Calculations on LiPbF3 (P6_3, no. 173) (gap: HSE06, wavelength: 589, thickness: 500) with r2SCAN+rVV10 yield a calculated Kane energy of the transition across the least direct gap of 3.98 eV. With the learned potential PET-MAD, at its own relaxed structure and not DFT's, we obtain for NbI3Br (P2_1/c, no. 14) a volume in a learned potential, at its own relaxed structure of 36.78 Å³ per atom, a formation energy in a learned potential, at its own relaxed structures of -0.683 eV per atom and an energy above rivals in a learned potential, at its own relaxed structures of 29 meV per atom. Calculations on Mn2Ni4SnSb (R-3m, no. 166) with r²SCAN yield a volume of 13.7 Å³ per atom. Calculations on U2TaC3 (R-3m) with BEEF-vdW yield a calculated band gap of 0.00 eV.